crystal & symmetry & case & functional & result \\
\hline
PKU-5 (Al4B6O15) & - & interstitial O & r²SCAN with HSE06 band edges & transition level ε(+1/0) measured from the VBM 0.42 eV; transition level ε(+1/0) measured down from the CBM 7.34 eV; transition level ε(0/−1) measured from the VBM 2.56 eV; transition level ε(0/−1) measured down from the CBM 5.20 eV; transition level ε(−1/−2) measured from the VBM 3.53 eV; transition level ε(−1/−2) measured down from the CBM 4.23 eV \\
Zn$_{3}$TeSe$_{2}$ & Cc & $\mathrm{Se_{Zn}}$, Wyck. 4a, frac. coords. 0.03 0.41 0.02 & r²SCAN+rVV10 with HSE06 band edges & transition level ε(−1/−2) measured from the VBM 1.61 eV; transition level ε(−1/−2) measured down from the CBM 0.66 eV \\